Calculated properties

DFT-PBEsol run on KHClI [Pm] finished: static dielectric constant κ = 5.3
DFT-PBEsol run on KTaO3 [Pm-3m], +2.4% uniaxial strain along [001] finished: lowest optical phonon frequency at Γ (imaginary shown as negative) = -200.7 cm⁻¹, mean clamped-ion dielectric constant = 5.495, polarization-averaged long-wavelength refractive index = 2.344, birefringence (ne − no) = 0.020; vs expt.: unstrained KTaO3 (Pm-3m): electronic permittivity 4.592, refractive index 2.2 (at 632.8 nm)